Calculations on orthorhombic LiNb2O4 (space group Pnnm) with r²SCAN yield an enthalpy of formation of -2.58 eV/atom.

Calculations on orthorhombic NiCrO4 (nickel chromate) (space group Cmcm) (double counting: following, bands: r2scan, kelvin: 600) with r2SCAN+DMFT at 600 K, paramagnetic yield a paramagnetic DFT+DMFT gap of 2.1 eV, a largest long-lived local moment along one axis in paramagnetic DMFT of 1.80 μ_B and a largest equal-time local moment along one axis in DMFT of 1.86 μ_B.

Calculations on AcFe5P3 (space group Cmcm) with r²SCAN yield a K0 of 117 GPa.

Calculations on rhombohedral F2Ni6O5 (space group R-3m) with HSE06+D3 yield a total magnetic moment per atom of 0.00 μ_B/atom.

Calculations on trigonal O5Pt3Rh (space group P-3m1) with r²SCAN yield an enthalpy of formation of -0.52 eV/atom.

Calculations on Heusler Pd2SnTi (space group Fm-3m) with r²SCAN yield a total magnetic moment per atom of 0.00 μ_B/atom.

Calculations on orthorhombic LiN4Si3 (space group Cmc2_1) with the RPA on the rivals' mixture (on r2SCAN's orbitals) yield a ΔE_RPA relative to the competing phase mixture of 58 meV per atom.

Calculations on triclinic Fe8H6O15 (space group P1) with r2SCAN+U+rVV10 yield an atomic volume of 9.1 Å³/atom.